Computed values

When a neutral missing phosphorus atom in AlGa$_{3}$P$_{4}$ (I$\bar{4}$2m) (P-rich) is calculated with r²SCAN, the ΔE$_{f}$ is 4.2 eV.
We ran r2SCAN with HSE06 band edges on antisite aluminum on the scandium sublattice in Al$_{4}$Sc$_{2}$Sr$_{6}$O$_{15}$ (C2) (remark: further charges may be stable) and found that its zero-phonon line for electron capture in charge state +1 is 4.73 eV, its Franck-Condon shift d$_{FC}$ for capture of an electron by a center of charge +1 is 1.36 eV, its average phonon energy for electron capture in charge state +1 is 60 meV, its HR factor S, lower limit (e⁻ capture, charge state +1) is 22.7, its classical barrier for nonradiative electron capture in the +1 charge state is 2.11 eV and its peak photon energy emitted if electron capture by the +1 charge state is radiative is 3.38 eV.
We ran r2SCAN+rVV10 on the GaInAsP(11$\bar{2}$0) surface (R3m) (terminated by GaInAsP over GaInAsP, from the bulk band edges) and found that its electron affinity χ is 4.5 eV.
When a sulfur substitutional on oxygen next to the oxygen self-interstitial in monoclinic hafnia (P2$_{1}$/c) is calculated with HSE06 (remark: S_O–O_i(+6) has rearranged away from the named sites; S_O–O_i(+6) may not be converged), the metastable (+6/+5) thermodynamic transition level above the valence band edge is 1.70 eV and the metastable (+6/+5) thermodynamic transition level below the conduction band edge is 3.99 eV.
We ran r2SCAN+rVV10 with HSE06 band edges on an iron substitutional on tin in SnCdAg$_{2}$Se$_{2}$S$_{2}$ (Fmm2) and found that its no. of unpaired electrons for defect charge 0 is 4 and its no. of unpaired electrons for defect charge -1 is 5.
When the LiK$_{3}$P$_{2}$O$_{7}$(010) surface (C222$_{1}$) (terminated by Li over half a layer of K and 2 O, from the bulk band edges) is calculated with r²SCAN, the electron affinity χ is -0.8 eV.
We ran r2SCAN with HSE06 band edges on a fluorine substitutional on sulfur in VK$_{3}$O$_{3}$S (P2$_{1}$/m) (in the growth that favours it most) and found that its formation energy ΔE$_{f}$ with the Fermi level at the center of the bandgap is 0.58 eV.
We ran HSE06 on He migration by the interstitial mechanism in HfZrO4 (ordered ferroelectric, charge 0) (remark: this method missed its lab check) and found that its migration energy barrier E$_{m}$ within the (0 1 0) plane is 1.48 eV.